Relaxed structures from a DFT study of Al on Si's site next to B on C's site in SiC (P63mc); 4H polytype, on the hexagonal site of Si and the quasi-cubic site of C

They can include metastable forms, forms that only their symmetry keeps from distorting, and reference structures, such as a clean host or a free molecule. Many lattices were held, and may come from another functional. Learned potentials proposed many of the starting structures, and made any amorphous part.

A supercell with the defect (1 Al, 1 B, 79 C and 79 Si atoms, charge -1, net moment 1 μB), relaxed in HSE06:
160
Lattice="-6.1558 10.6622 0 7.6948 -2.6655 -10.0772 -12.3116 -5.3311 0" pbc="T T T"
Si -4.618 -2.676 -10.076
Si -9.238 0.009 -10.076
Si -6.158 -0.001 -10.076
Si -7.698 2.669 -10.072
Si 1.541 2.672 -10.076
Si 0.004 5.339 -10.075
C -6.238 -5.302 -8.226
C -2.991 -5.295 -8.223
C -7.7 -2.661 -8.19
C -4.618 -2.677 -8.187
C -1.532 -2.652 -8.188
C 1.525 -2.663 -8.19
C 4.572 -2.664 -8.186
C -9.219 -0.016 -8.184
C -6.15 -0.004 -8.185
C -3.08 -0.006 -8.187
C -0.004 0.006 -8.189
C 3.057 0.003 -8.189
B -10.776 2.521 -8.24
C -7.648 2.667 -8.181
C -4.6 2.663 -8.186
C -1.541 2.656 -8.188
C 1.539 2.674 -8.186
C -6.133 5.332 -8.186
C -3.076 5.33 -8.187
C -0.019 5.308 -8.185
Si -6.168 -3.567 -7.567
Si -3.063 -3.563 -7.569
Si -0.003 -3.555 -7.561
Si -7.69 -0.896 -7.556
Si -4.618 -0.902 -7.56
Si -1.538 -0.886 -7.561
Si 1.53 -0.887 -7.562
Si 4.603 -0.884 -7.566
Si -6.136 1.776 -7.558
Si -3.074 1.769 -7.56
Si 0.001 1.781 -7.561
Si 3.073 1.778 -7.562
Si -7.681 4.449 -7.563
Si -4.609 4.441 -7.559
Si -1.545 4.431 -7.559
Si 1.537 4.455 -7.556
Si -3.097 7.11 -7.561
Al -4.612 -6.148 -7.525
Si -9.171 1.773 -7.52
Si -0.064 7.095 -7.525
C -7.697 -6.224 -5.663
C -9.235 -3.554 -5.665
C -6.158 -3.565 -5.665
C -3.079 -3.563 -5.667
C -10.774 -0.882 -5.659
C -7.693 -0.896 -5.66
C -4.619 -0.897 -5.665
C -1.54 -0.89 -5.666
C 1.536 -0.889 -5.666
C -6.15 1.772 -5.66
C -3.078 1.772 -5.664
C 0 1.779 -5.667
C -7.692 4.439 -5.659
C -4.617 4.44 -5.662
C -1.544 4.439 -5.663
C -6.158 7.106 -5.664
C -3.086 7.107 -5.664
C -12.336 1.766 -5.626
C -9.211 1.767 -5.625
C -10.772 4.435 -5.564
Si -6.15 -5.344 -5.025
Si -7.691 -2.673 -5.042
Si -4.617 -2.676 -5.046
Si -1.544 -2.671 -5.046
Si -9.227 -0.002 -5.03
Si -6.154 -0.004 -5.041
Si -3.081 -0.005 -5.046
Si 0 0.001 -5.045
Si 3.081 -0.002 -5.045
Si -10.773 2.662 -5.034
Si -7.686 2.665 -5.028
Si -4.615 2.664 -5.041
Si -1.539 2.666 -5.044
Si 1.54 2.672 -5.045
Si -9.238 5.32 -5.025
Si -6.158 5.33 -5.04
Si -3.079 5.333 -5.041
Si -0.006 5.329 -5.029
Si -4.619 7.997 -5.044
Si -1.547 7.997 -5.029
C -9.231 -5.333 -3.158
C -10.771 -2.661 -3.16
C -7.693 -2.67 -3.152
C -4.617 -2.67 -3.152
C -6.156 -0.003 -3.15
C -3.084 -0.004 -3.161
C -0.001 0.002 -3.158
C -4.618 2.665 -3.152
C -1.541 2.669 -3.16
C -3.078 5.334 -3.153
C -7.698 7.994 -3.158
C -4.615 7.997 -3.158
C -12.313 -0.007 -3.14
C -9.232 -0.004 -3.143
C -13.856 2.666 -3.139
C -10.773 2.651 -3.134
C -7.689 2.667 -3.139
C -12.32 5.331 -3.132
C -9.224 5.332 -3.132
C -6.153 5.333 -3.148
Si -10.764 -4.437 -2.536
Si -7.695 -4.444 -2.513
Si -12.311 -1.782 -2.517
Si -9.228 -1.778 -2.522
Si -6.154 -1.781 -2.522
Si -3.077 -1.779 -2.523
Si -13.85 0.888 -2.516
Si -10.772 0.882 -2.511
Si -7.693 0.888 -2.518
Si -4.617 0.888 -2.521
Si -1.549 0.893 -2.538
Si -15.391 3.558 -2.516
Si -12.31 3.551 -2.515
Si -9.235 3.551 -2.516
Si -6.153 3.558 -2.516
Si -3.08 3.557 -2.526
Si -10.771 6.215 -2.517
Si -7.691 6.221 -2.513
Si -4.615 6.223 -2.52
Si -6.157 8.88 -2.536
C -10.753 -4.429 -0.659
C -1.558 0.902 -0.662
C -6.156 8.873 -0.656
C -12.31 -1.783 -0.623
C -9.22 -1.772 -0.636
C -6.151 -1.777 -0.625
C -13.849 0.887 -0.62
C -10.772 0.882 -0.616
C -7.692 0.892 -0.623
C -4.619 0.891 -0.625
C -15.389 3.558 -0.62
C -12.311 3.552 -0.617
C -9.234 3.552 -0.619
C -6.156 3.56 -0.621
C -3.087 3.563 -0.64
C -13.848 6.221 -0.618
C -10.77 6.22 -0.62
C -7.692 6.224 -0.618
C -4.615 6.227 -0.624
C -9.232 8.887 -0.625
Si -0.002 0.019 -0.069
Si -10.757 -2.664 -0.002
Si -7.691 -2.665 0
Si -9.23 -0.003 -0.001
Si -6.157 0 -0.002
Si -3.075 0.003 0
Si -10.774 2.66 0.001
Si -7.695 2.667 -0.001
Si -4.619 2.669 -0.003
Si -1.553 2.666 -0.005
Si -12.31 5.33 0
Si -9.232 5.33 -0.001
Si -3.081 5.331 -0.003
Si -10.769 7.997 -0.001
